DFT results

With B3LYP-D4/C-PCM with 12 explicit outer waters, we obtain for the aqueous [Al(C5H7O2)(OH)(H2O)3]⁺ ion (octahedral, singlet, ligand bound by 2 carbonyl O; ligand, in any protonation state: acetylacetonate) a mean bond length from Al to the ligand's carbonyl O of 1.893 Å, an average Al–O distance to the hydroxo ligands of 1.831 Å, a ⟨r(Al–OH2)⟩ of 1.950 Å, a hydrogen-bond number N_HB (donor: solute, acceptor: outer waters) of 6 and a number of H-bonds accepted by the solute from the outer waters of 4.